First-principles data

WTaN2 (space group P3m1) was studied in PET-OMat-S (machine-learned potential), where its volume per atom equals 12.6 Å³/atom.
tetragonal LiInO2 (+2% biaxial strain parallel to (001)) was studied in PET-OMAD-S (machine-learned potential), where its volume per atom equals 11.1 Å³/atom.